Computed values

With ωB97M-V/SMD//B3LYP-D4, we obtain for hydrolysis of the Si–N bond in the silicon nitride cluster model Si(NHSiH$_{3}$)(NH$_{2}$)$_{2}$-NH$_{2}$ by water in aqueous solution (3 further explicit waters, in pure water, associative path) (remark: this method missed its lab check) a ΔE$_{elec}$ of INT2 (adduct) vs. separated reactants of -74.4 kJ/mol and a relative electronic energy of TS2 (Si-N scission, separated reactants as zero) of -48.3 kJ/mol.